Compound	Symmetry	Case	Theory	Result
CdSnO2	P4mm	-	PBE+D3(BJ)	E_form -1.01 eV/atom
CoNi2RuSi8	P2/m	ε_biax = -3% in the (001) plane	PBEsol	electronic DOS in a window of about ±0.4 eV centered on the Fermi energy 0.258 states/eV per atom
B4CoFe3	Pm	ε_biax = -2.4% in the (010) plane	PBE	electronic DOS in a window of about ±0.2 eV centered on the Fermi energy 0.732 states/eV per atom; spin polarization near EF -75.27 %; maximum local spin moment 1.174 Bohr magnetons; E_strained − E_unstrained 11.68 meV per atom; direction-averaged in-plane stress σip (positive for tension) -9.419 GPa
Ba4HfZrTi2O12	Amm2	-	PBE	mean atomic volume 14.2 A^3/atom